Simulation summary

Calculations on NiZn<sub>2</sub>Ga (P6<sub>3</sub>/mmc) with r2SCAN yield a ρ of 7.847 g/cm^3, an average nearest-neighbour interatomic distance of 2.424 Å, a length of lattice vector a of 4.059 Å, a cell length c of 7.689 Å and a ⟨d<sub>NN</sub>⟩ (Ga site, 3-fold coordination) of 2.343 Å.
Calculations on Cu5SnGe (P4/mmm) with PET-OMat-S (machine-learned potential) yield an E<sub>f</sub> of 0.1 eV atom⁻¹.
With r2SCAN, we obtain for MnCu2Ga (F-43m) a magnetization M of 0.9 μ_B/atom.
With r2SCAN, we obtain for zinc sulfide (ZnS) (P3m1) (ε<sub>biax</sub> = +1% in the (10-10) plane) a cell length c of 31.43 Å, a ρ of 4.091 g/cm^3, an average nearest-neighbour interatomic distance of 2.337 Å, a distance from sulfur to the closest atom in its first coordination shell of 2.336 Å, a distance from S to its farthest first-shell neighbor of 2.350 Å and a relative change in the (10-10) interplanar spacing of -0.827 %. Experimentally, unstrained ZnS (wurtzite, P63mc) has a density of 4 g/cm³ (293 to 298 K).